Computed values

crystal; system; functional; remark; result
C_Si near the 4H-SiC(11-20)/SiO2 interface; 4H-SiC side of interface 1, 0.9 Å deep, C_3O_1 site; DFT-HSE06; "one site in one model; one charge is only metastable; this method missed its lab check; includes rebonding"; "optical charge-transition level from charge -2 to -1, relative to the 4H-SiC VBM 2.42 eV; relaxation energy after the vertical transition from charge -2 to -1 1.00 eV; ΔQ = (Σ mi ΔR_i²)^½ between charge states -1 and -2 1.7 amu^½ Å"
extra carbon atom in an interstitial position near the Al2O3/SiC(0001) boundary (4H polytype); 3.6 Å into the 4H-SiC from interface 2, the C face, (000-1), of 4H-SiC against Al2O3, bonded to 1 C + 3 Si at charge +2, bonded to 1 C + 3 Si at charge -2; DFT-HSE06; "one site in one model; not converged with the cell's size; this method missed its lab check"; "optical charge-transition level from charge 0 to -1, relative to the 4H-SiC VBM 2.52 eV; relaxation energy after the vertical transition from charge 0 to -1 0.59 eV; optical charge-transition level from charge -1 to 0, relative to the 4H-SiC VBM 1.29 eV; relaxation energy after the vertical transition from charge -1 to 0 0.64 eV; ΔQ = (Σ mi ΔR_i²)^½ between charge states 0 and -1 2.0 amu^½ Å"